Simulation summary

dissociative ionization of gaseous CHF2CF2 into CHF2CF + F⁺ + 2 e⁻ by electron impact, parent molecule: 1,1,2,2-tetrafluoroethyl radical; r²SCAN-D4//ωB97X-D3(BJ) (remark: not checked against measurements); thermochemical threshold E_th(0 K) 22.67 eV
a-MoO3 surface (4.1 OH nm⁻²) representing the native oxide of molybdenum, reaction O-H* + MoCl5 → O-MoCl4* + HCl at a full inhibitor layer of ethanol (bound by EtOH + OH* → C2H5O* + H2O; 3.4 per nm²), less one molecule per cell,, slab cell with a surface area of 1.46 nm²; r²SCAN+rVV10 (remark: not checked against measurements; one patch of a glass that a learned potential made); reaction energy before product desorption, relative to the separated reactants -0.94 eV
gaseous RuCpMe⁺, cation of: (cyclopentadienyl)(methyl)ruthenium; ωB97M-V//ωB97X-D3(BJ); multiplicity of the most stable spin state 2
Al3O3N in the amorphous state, one Ar atom, energetically preferred site in one glass model, centered 1.54 Å from the nearest atom of the unperturbed network, closest approach Ar–O at 2.74 Å, guest at rest; r²SCAN+rVV10 (remark: a learned potential made the glass; bonds of the glass change); highest harmonic vibrational wavenumber of the guest in the rigid glass 210 cm-1; 2nd highest harmonic frequency from the guest-only partial Hessian 190 cm-1; 3rd highest harmonic frequency of the guest (host atoms fixed) 170 cm-1
isolated neutral Ne–Ag atom pair, zero of energy at infinitely separated atoms, lowest electronic state obtained; scalar-relativistic CCSD(T) (remark: not checked against measurements); E_int at R = 0.5 Å 932.7 eV; E_int at R = 0.6 Å 520.7 eV; E_int at R = 0.7 Å 308.8 eV; E_int at R = 0.8 Å 191.4 eV; E_int at R = 0.9 Å 122.1 eV; E_int at R = 1 Å 79.20 eV
Si–O bond cleavage in Si(OH)F2-OSiH3 (SiO2 cluster model) by HF2⁻ and NH4⁺ in aqueous solution, associative reaction path, 1 M etchant as a preformed complex, 3 added explicit waters; LC-ωPBE-D3(BJ)/SMD//B3LYP-D4 (remark: this method missed its lab check; in ωB97M-V/SMD it lies below a neighboring minimum, so is no barrier from that side); Gibbs free energy of TS3 (2 H transfers) relative to the separated reactants at 25 °C 9.1 kJ/mol; ΔG(TS4) vs. separated reactants (H transfer, 25 °C) 9.1 kJ/mol
a-HfO2 slab with 6.7 surface OH per nm², dichlorobis(cyclopentadienyl)hafnium adsorbed on a full inhibitor layer of (dimethylamino)trimethylsilane (bound by SiMe3(NMe2) + H* → SiC3H9* + C2H7N; 2.5 per nm²), less one molecule per cell,, slab cell with a surface area of 1.19 nm²; ωB97M-V//r²SCAN+rVV10 (remark: not checked against measurements; one patch of a glass that a learned potential made); energy of molecular adsorption, with negative values meaning bound -1.24 eV
single interstitial Mo atom in a-Ga2O3, charge state 0, averaged over the lowest-energy site in each cell; r2SCAN (remark: a learned potential made the glass; charge or spin leaves the guest in some cells); Bader charge of Mo 2.05 e; M_tot 2 Bohr magnetons
wurtzite GaN [P63mc], Mg on Ga's site next to interstitial H, charge 0, Cs symmetry, local vibrational mode: the 2nd highest of 4, a bend or wag of H across its bond to N; r2SCAN; fraction of the mode's kinetic energy localized on the defect's H atom 0.97; inclination to the c axis of the motion of the hydrogen atom in the defect 19 °
wurtzite ZnO with Be on 16.7% of the cation sites, stress-free, one quasi-random Zn40Be8O48 cell; r²SCAN+rVV10 (remark: not checked against measurements); k_t² 6.7 %
the reaction SiCl2CH3* → SiClCH3* + Cl* on Ru/Si-terminated CsCl-type RuSi(110); harmonic transition-state theory on optB88-vdW//rev-vdW-DF2 (remark: the same calculation in rev-vdW-DF2 missed its lab check on barriers); log10 of the forward rate constant in s⁻¹ at 200 °C 5.0; log10 of the forward rate constant in s⁻¹ at 300 °C 6.4; log10 of the forward rate constant in s⁻¹ at 400 °C 7.3; log10 k_b (s⁻¹ per site, unit coverages) at 300 °C 10.2
α-silicon nitride [P31c], As at an interstitial site, chemical potentials referenced to the elemental phases; rev-vdW-DF2 with HSE06 band edges (remark: a lower state may be missing; not checked against measurements); formation energy with the Fermi level at midgap 5.21 eV; lowest-formation-energy charge state at midgap 0.00 e
InGaZnO4 in the amorphous state, O atom (neighbours Zn at 1.95 Å (which has 4 O), In at 2.18 Å (5 O), In at 2.21 Å (4 O), In at 2.26 Å (5 O); 3.16 Å from the defect) at an O vacancy (charge +1; the missing O was bonded to 2 In and 1 Zn; nearest metals In at 1.9 Å, In at 2.2 Å, Zn at 2.5 Å, Ga at 3.4 Å and Ga at 3.6 Å); r2SCAN (remark: not checked against measurements; a learned potential made the glass; this form is never the stable one in HSE06); isotropic ¹⁷O hyperfine constant a_iso -35.9 MHz; ¹⁷O hyperfine coupling A_xx (smallest-magnitude principal value) -28.7 MHz; ¹⁷O hyperfine principal value (intermediate in magnitude) -28.9 MHz; largest-magnitude principal value of the ¹⁷O hyperfine tensor -50.1 MHz
O vacancy in the vicinity of the a-Al2O3/a-HfO2 interface, at a depth of 0.5 Å in amorphous HfO2 from interface 2, with 1 Al and 3 Hf nearest neighbors; TASK (remark: one site in one model; a metastable level in HSE06; not converged with the cell's size; a lower structure may be missing; the same calculation in HSE06 missed its lab check); (+2/+1) charge transition level above the VBM of amorphous HfO2 3.89 eV
RuO4 adsorbed on Al-terminated RuAl(100); rev-vdW-DF2 (remark: the surface itself rearranges); shortest Ru-Al distance (adsorbate Ru, surface Al) 2.31 angstrom; shortest adsorbate-surface Ru-Ru bond length 2.94 angstrom; shortest O-Al distance (adsorbate O, surface Al) 1.83 angstrom; Ru-O bond length of the adsorbed species 2.11 angstrom
gas-phase reaction MoHCl3(PMe3)2 → MoCl2(PMe3)2 + HCl; PBE0-D3(BJ) (remark: not checked against measurements; the products need a change of spin); single-step enthalpy barrier at 298 K 181.0 kJ/mol; molar entropy of activation for one step at 298 K and 1 bar 11 J/(mol K)
the first transition state in the aqueous cleavage of the Si-O bond of Si(OSiH3)2F-OSiH3 (a cluster model of SiO2) by water (helped by NH4⁺), 3 further explicit waters, etchant at 1 mol/L, associative path; at this point: Si-O forms; B3LYP-D4/C-PCM; Si–O_LG distance (LG: leaving group) 1.637 angstrom; imaginary-mode frequency ν_i (magnitude) 113 cm-1; Si···O distance for the bond being formed 2.281 angstrom; bond angle between the attacking and departing groups 83 °
gas-phase abstraction Ir(MeCp)(chd) + NH2 → Ir(cyclo[C(CH2)CHCHCHCH])(chd) + NH3, chd: 1,3-cyclohexadiene; ωB97X-D3(BJ); C–H interatomic distance for the bond that reacts in the first reactant 1.10 angstrom; Mayer bond order of the first reactant's reacting carbon–hydrogen bond 0.96; atomic charge of Ir in the first reactant from Hirshfeld population analysis 0.15 e; Hirshfeld atomic charge of the carbon at the reaction centre in the first reactant -0.11 e
amorphous In-Ga-Zn-O (In:Ga:Zn = 1:2:1), O vacancy (charge +1; the missing O was bonded to 1 In and 2 Ga; nearest metals Ga at 1.7 Å, In at 2.0 Å, Ga at 2.4 Å, Zn at 2.7 Å and Ga at 3.6 Å); HSE06 on r²SCAN geometries (remark: not checked against measurements; a learned potential made the glass; this form is never the stable one in HSE06); RMS field spread σ_B of the whole In, Ga and H EPR hyperfine pattern about its center of gravity 145.8 mT; root-mean-square width of the entire electron spin resonance spectrum arising from indium, gallium and hydrogen hyperfine interactions (neglecting the nucleus that broadens it most) 61.3 mT; participation ratio (PR) of the spin density as a fraction of a roughly 170-atom cell 0.045
model native oxide of W: a-WO3, 4.1 OH nm⁻², reaction Ru(cymene)(chd) → Ru(cymene)* + chd (Ru(cymene)(chd) = (1,3-cyclohexadiene)(p-cymene)ruthenium), slab cell with a surface area of 1.46 nm²; optB88-vdW//r²SCAN+rVV10 (remark: not checked against measurements; one patch of a glass that a learned potential made); reaction energy between isolated reactants and isolated products -0.02 eV
dimerized Si(100) slab (2×1 reconstruction, one terminal H per dimer atom), band of the symmetric Mo-Cl stretch of Cl bonded to Mo (mixed with the motion of the slab's own bonds; one mode per cell) at the reacting site after the step Si-H* + MoCl5 → Si-MoCl4* + HCl, A_cell = 1.2 nm²; rev-vdW-DF2 (remark: not checked against measurements; the product may have lower forms; less sure, as it couples to atoms that were held); IR band intensity per simulation cell (electric field along the surface normal) 17 km/mol
adsorbed layer of N(CH3)2 on Si-terminated Mo3Si(110), lateral cell area: 1.35 nm²; rev-vdW-DF2 (remark: not checked against measurements; a forced packing, past saturation); average formation energy ΔE_form per adsorbed species at 6.7 adsorbates/nm², with gaseous CH4, NH3 and H2 as references 1.95 eV; average formation energy ΔE_form per adsorbed species at 7.4 adsorbates/nm², with gaseous CH4, NH3 and H2 as references 2.31 eV
WF on W(110); rev-vdW-DF2; net Bader charge of the adsorbate -0.14 e; Δφ on adsorption at 1.14 nm² per adsorbate 0.42 eV; top harmonic vibrational frequency of the adsorbed species 616 cm-1
amorphous In-Zn oxide (In:Zn = 1:2), Zn atom (bonded to 4 O; 3.91 Å from the defect) at interstitial H (charge -1; as H on metal; nearest metals In at 1.9 Å, In at 1.9 Å, In at 3.1 Å, Zn at 3.1 Å and Zn at 3.2 Å); LAK on r²SCAN geometries (remark: such values missed their lab check; a learned potential made the glass; usually not the lowest form at this charge); ⁶⁷Zn quadrupolar coupling constant C_Q -16.6 MHz
tetragonal CsRh2As2 [I4/mmm], r²SCAN geometry; PBEsol; v_F (Fermi-surface average) 5.75 ×10⁵ m/s
Si(001)-(2×1):H, reaction C (second layer) + Si (top layer) → C (top layer) + Si (second layer) (direct exchange between the top two layers; the two bonded atoms swap places directly, with no adatom or vacancy to help), lateral cell area of 2.36 nm²; transition-state theory on rev-vdW-DF2//r²SCAN+rVV10 (remark: not checked against measurements; a spin crossing wasn't calculated; a structure isn't fully relaxed; its electronic state is in doubt); decadic logarithm of the kinetic constant for passing over the barrier, k in s⁻¹, at 400 °C -7.4; decadic logarithm of the kinetic constant for passing over the barrier, k in s⁻¹, at 600 °C -2.6; decadic logarithm of the kinetic constant for passing over the barrier, k in s⁻¹, at 800 °C 0.5; decadic logarithm of the kinetic constant for passing over the barrier, k in s⁻¹, at 1000 °C 2.6
hydroxylated wurtzite ZnO(10-10), with 3.0 terminal OH, 3.0 bridging OH and 3.0 H2O per nm², band of the bend of OH bonded to three Zn (mixed with the wag of OH2 bonded to Zn; the lower in wavenumber of 2 such; 4 modes per cell), 1.3 nm² cell; r²SCAN+rVV10; relative contribution of the named vibration to the band 74 %
Al(C2H5)2Cl adsorbate on the Al/Rh-terminated RhAl(110) facet; rev-vdW-DF2 (remark: this method missed its lab check); adsorption energy, with more negative values meaning stronger binding -1.80 eV; E_form using solid Al and CH4, HCl and H2 gases as references -0.07 eV
a Si vacancy near the interface of SiO2 on Si(110), 6.7 Å into the Si from interface 1, at a site bonded to 4 Si; HSE06 (remark: one site in one model; this method missed its lab check); vertical (Franck–Condon) transition level from charge state 0 to -1, above E_V of Si 1.00 eV; relaxation energy after the vertical transition from charge 0 to -1 0.34 eV; vertical (Franck–Condon) transition level from charge state -1 to 0, above E_V of Si 0.54 eV; relaxation energy after the vertical transition from charge -1 to 0 0.13 eV; mass-weighted distortion ΔQ (0/-1) 9.6 amu^½ Å
clean (0001) facet of Ru, reaction HfCp(OMe)3 → Hf(C5H5)(OMe)2* + OMe* (HfCp(OMe)3 = (cyclopentadienyl)trimethoxohafnium) at a full inhibitor layer of bis(dimethylamino)dimethylsilane (bound by SiMe2(NMe2)2 → SiC6H17N2* + ½ H2; 1.9 per nm²), cell footprint 1.57 nm², gas pressure set to 10 Pa; transition-state theory on r²SCAN+rVV10 (remark: not checked against measurements; the inhibitors move aside, over an unknown barrier; with estimated vibrations); log10 of the frequency factor for reaction of the adsorbed molecule in s⁻¹ at 250 °C 9.1; log10 of the forward rate constant from the adsorbed state (s⁻¹) at 250 °C -14.1
methyl-terminated amorphous SiO2 with residual OH (2.8 Si-CH3 and 1.4 OH per nm²), a model of SiOCH, reaction [C2H3O2]* + RuCpEt(CO)2 → [C2H3O2]Ru(C5H5)Et(CO)* + CO (RuCpEt(CO)2 = dicarbonyl(cyclopentadienyl)(ethyl)ruthenium) at a full inhibitor layer of acetic acid (bound by AcOH + OH* → C2H3O2* + H2O; 0.7 per nm²), cell footprint 1.45 nm², gas pressure set to 10 Pa; transition-state theory on ωB97M-V//r²SCAN+rVV10 (remark: not checked against measurements; an unconfirmed saddle; one patch of a glass that a learned potential made; the slab may have a lower form; with estimated vibrations); log10(r_net / s⁻¹) per site at 150 °C, competing reactions neglected -22.4; log10(r_net / s⁻¹) per site at 250 °C, competing reactions neglected -18.4; log10(r_net / s⁻¹) per site at 350 °C, competing reactions neglected -15.7
reaction TaCl5* + AlCl2* → TaCl4* + AlCl3* on the Al-terminated Al3Ta(110) surface; r²SCAN+rVV10//rev-vdW-DF2 (remark: this method puts whole depositions too far uphill; the program warned about an electronic state); reaction energy at infinite separation of the adsorbed species -1.42 eV